formula & case & theory & remark & quadrupole coupling C_Q of ¹⁷O [MHz] \\
\hline
InGaZnO$_4$ in a low-density amorphous state at 5.53 g/cm³ & O atom (bonded to 2 In and 1 Zn; 3.54 Å from the defect) at interstitial H (charge -1; as a hydroxyl; nearest metals Ga at 2.6 Å, Ga at 2.7 Å, Zn at 2.8 Å, In at 2.9 Å and In at 3.0 Å) & HSE06 on r2SCAN geometries & such values missed their lab check; a learned potential made the glass; metals trap two of the electrons, and in HSE06 such forms are almost never as stable as charge +1; includes a lasting rearrangement of the glass & 3.79 \\